Calculated properties

[DFT (PBEsol)] RhAuIn4 (P4/mmm), (101) surface, 14.8 Å film (remark: doubtful): DOS within ~0.2 eV of EF = 0.484 states/eV per atom
[MVS] TaMoN (P4/nmm): DOS within ~0.2 eV of EF = 0.258 states/eV per atom
[r2SCAN meta-GGA] PtNiAl2, (110) film, about 8 Å thick, with Ga for the outermost Al (remark: doubtful): DOS within ~0.2 eV of EF = 0.471 states/eV per atom
[vdW-DF2] Ag3CuAl2, slab model of the (110) surface, about 9 Å thick (on the ordered crystal's own axes), with Ir for the outermost Ag (remark: doubtful): DOS within ~0.2 eV of EF = 0.497 states/eV per atom